AlMe2Cl adsorbate on pristine Ru(0001), molecularly adsorbed at 0.99 per nm² | vdW-DF2 (remark: the same calculation in r2SCAN+rVV10 missed its lab check; counts from the monomer, though the vapour can be largely dimers; at best metastable, as a reacted form is lower in r2SCAN+rVV10) | adsorption energy (negative if bound) -1.01 eV